Crystal	Case	Method	Remark	Molecular adsorption energy (negative if bound) [eV]
methyl-terminated amorphous SiO$_2$ with residual OH (2.8 Si-CH$_3$ and 1.4 OH per nm²), a model of SiOCH	BCl3 adsorbed, cell footprint 1.45 nm²	optB88-vdW//r2SCAN+rVV10	not checked against measurements; one patch of a glass that a learned potential made; the slab may have a lower form	-0.46
Ru (0001), bare	RuO4 adsorbed on a full inhibitor layer of 3-hexyne (bound by hexyne → C6H9* + ½ H2; 3.2 per nm²), less one molecule per cell,, cell footprint 1.57 nm²	r2SCAN+rVV10	not checked against measurements	-4.02
W (110), bare	HfI4 adsorbed on a full inhibitor layer of ethanol (bound by EtOH → C2H5O* + ½ H2; 6.7 per nm²), less one molecule per cell,, cell footprint 1.48 nm²	optB88-vdW//r2SCAN+rVV10	not checked against measurements; the reference layer relaxed to a lower form	-0.64
NH$_2$/NH-terminated amorphous Si$_3$N$_4$ (4.3 NH$_2$/nm², 4.3 NH/nm²)	tricarbonyl(trimethylenemethane)ruthenium adsorbed on a full inhibitor layer of butylamine (bound by BuNH2 → C4H11N*; 1.7 per nm²), cell footprint 1.16 nm²	optB88-vdW//r2SCAN+rVV10	not checked against measurements; one patch of a glass that a learned potential made; the reference layer relaxed to a lower form; the slab has a lower form	-0.98